DFT results

Tl2InN3O6 (C2); r2SCAN; electron band mass 1.07 m₀
In2Te3 (C2/m); HISS; computed direct band gap 1.663 eV [observed: In2Te3 (F-43m): smallest direct gap 1.14 eV (298 K)]
Y2InP (R-3m); HISS; density of states within about 0.2 eV of the Fermi energy 0.344 states/eV per atom; avg. Fermi velocity v_F 6.842 10⁵ m/s
PdNiGa (P4/nmm), zinc incorporated on the gallium sublattice (Zn_Ga), 1 in 8; PBEsol; substitutional energy 0.9 eV
Zn2MnNbO6 (P1); PBEsol; harmonic mean of the directional hole effective masses 1.337 m₀; shear modulus (VRH average) 68.97 GPa; aggregate Young's modulus Y (VRH) 181.4 GPa; max. atomic spin moment m_s 3.231 μ_B; VRH Poisson's ratio 0.315; v_L (polycrystal) 6.593 km s⁻¹
Nb6Mo5Ge (Immm), (001) facet, 6.8 Å film; r2SCAN; workfunction 4.8 eV
ZrAuIn, slab model of the (10-10) surface, about 12 Å thick (on the ordered crystal's own axes), with Ag for the outermost Au; r2SCAN; density of states within about 0.2 eV of the Fermi energy 0.740 states/eV per atom
PbBiVO5 (P-1), neutral V vacancy, 32-atom cell; r2SCAN; net spin magnetisation per cell 1 μ_B; max. atomic spin moment m_s 0.348 μ_B
trirutile MgBi2O6, antimony incorporated on the bismuth sublattice (Sb_Bi), 25% Sb; vdW-DF-C09; computed gap between the highest occupied and lowest unoccupied levels 0.025 eV
Cd4Se3Te (Amm2); AM05; computed maximum gap around the Fermi energy 0.342 eV; computed gap between the highest occupied and lowest unoccupied levels 0.342 eV
Cs2CaF4 (I4/mmm), (001) facet, 7.4 Å film; HSEsol; computed direct band gap 6.879 eV
Co2NiAl4 (R3m), (11-20) facet, 4.1 Å film; AM05; density of states within about 0.2 eV of the Fermi energy 1.133 states/eV per atom; max. atomic spin moment m_s 1.370 μ_B